Simulation summary

1. LaMg₆In₄ (P6̄m2): DFT (r2SCAN) rigidity modulus 17.6 GPa, Young's modulus E 46.9 GPa, transverse contraction ratio 0.33, calculated density 4.56 g/cc, bulk modulus 46.5 GPa, universal anisotropy factor AU 2.0
2. Sc4GaC2Bi (P-6m2): DFT (r2SCAN) (remark: metallic, and in good metals electrons carry most of the heat) B/G ratio 1.58, speed of longitudinal sound waves 5.66 km s⁻¹, vt 3.32 km s⁻¹, Debye-averaged speed of sound 3.68 km s⁻¹, θ_Debye 418 K, minimum lattice thermal conductivity 1.0 W m⁻¹ K⁻¹
3. C₁₆H₁₈Cu₃N₂O₁₈P₄ (P1̄): r2SCAN+rVV10 single-crystal elastic constant C44 24.9 GPa, single-crystal elastic constant C55 20.0 GPa, single-crystal elastic constant C66 28.8 GPa, single-crystal elastic constant C14 -2.4 GPa, single-crystal elastic constant C15 -7.8 GPa, single-crystal elastic constant C16 7.7 GPa
4. K2CoBr2F2 (C2/m): hybrid DFT (HSE06) theoretical minimum vertical gap between the valence and conduction bands 4.69 eV
5. BaAu3Ga4 (P4/mmm): DFT (r2SCAN) density of states at the Fermi level with spin-orbit coupling 0.36 per eV per atom
6. Rb₄Hg₃Cl₁₀ (I4/mmm): r2SCAN+rVV10 number of electrons in occupied 4p states per Rb atom 6.0, VBM-referenced center of mass of the occupied Rb 4p partial DOS -9.69 eV, number of electrons in occupied 5d states per Hg atom 10, VBM-referenced center of mass of the occupied Hg 5d partial DOS -5.90 eV, number of electrons in occupied 3p states per Cl atom 5.7, VBM-referenced center of mass of the occupied Cl 3p partial DOS -2.07 eV
7. K₆InBi₃ (P1̄): r2SCAN+rVV10 EFG tensor eigenvalue Vzz for In 24.7 ×10²¹ V/m², ηQ(In) 0.12, size of the In NMR quadrupolar coupling CQ 460 MHz, In NQR frequency ν_NQR (highest line) 76.6 MHz
8. MgFeSn₂ (Cmcm): DFT (r2SCAN) highest spin moment in any atom-centred sphere 2.29 μ_B
9. Bi₃Te₂Cl₁₀ (P1̄): r2SCAN+rVV10 Bader volume averaged over Bi sites 20.5 Å³, Bader volume averaged over Te sites 35.7 Å³, Bader volume averaged over Cl sites 29.7 Å³
10. CsTlSnSe₃ (C2/m), 119Sn Mössbauer effect: r2SCAN+rVV10 Sn Mössbauer isomer shift with respect to CaSnO₃ or SnO₂ 1.55 mm/s, ΔEQ(Sn) -0.96 mm/s, EFG tensor eigenvalue Vzz for Sn 10.5 ×10²¹ V/m², ηQ(Sn) 0.82
11. RhPdSn6 (C2/m): DFT (r2SCAN) number of electrons in occupied 4d states per Rh atom 8.5, normalized first moment of the occupied Rh 4d projected density of states about EF -2.82 eV, number of electrons in occupied 4d states per Pd atom 9.3, normalized first moment of the occupied Pd 4d projected density of states about EF -3.89 eV, number of electrons in occupied 5s states per Sn atom 1.5, normalized first moment of the occupied Sn 5s projected density of states about EF -7.38 eV
12. FrY5S8 (C2/m): r2SCAN+rVV10 energy separation between the two highest valence bands 0.00 eV
13. Hf₂V₃Ir (R3̄m): DFT (r2SCAN) V–V nearest-neighbor distance 2.57 Å, shortest V–Ir bond length 2.59 Å, shortest Hf–Ir bond length 3.01 Å
14. NaNi(SO₄)F (C2/c): r2SCAN+U hole effective mass along b 4.5 m_0, hole mass 8° off the ab-plane normal 4.6 m_0, m* of holes at 8° from the a-axis 8.4 m_0
15. Rh₆Ir₂Cu (C2/m): DFT (r2SCAN) orbital-resolved DOS at EF for Rh 4d (eV⁻¹ per Rh atom) 1.21, orbital-resolved DOS at EF for Ir 5d (eV⁻¹ per Ir atom) 1.20, orbital-resolved DOS at EF for Cu 3d (eV⁻¹ per Cu atom) 0.35
16. C₅H₃ClN₆Pd (C2/c): r2SCAN+rVV10 average volume per atom 11.4 Å³ per atom